crystal & case & theory & remark & initial-state O 1s binding-energy shift (relative to its element's mean in the defect-free film) [eV] & initial-state O 1s binding-energy shift (relative to the same atom without the defect) [eV] \\
\hline
InGaZnO$_{4}$ in the amorphous phase & O atom (bonded to 1 In, 1 Ga and 1 Zn; 3.02 Å from the defect) at interstitial H (charge +1; as a hydroxyl; nearest metals Ga at 2.5 Å, In at 2.6 Å, In at 2.8 Å, Zn at 2.8 Å and Ga at 2.8 Å) & r2SCAN & not checked against measurements; a learned potential made the glass; without the cell's charged background, about 0.2 eV higher per unit of positive charge; with the core hole its sign may differ & 0.21 & 0.10 \\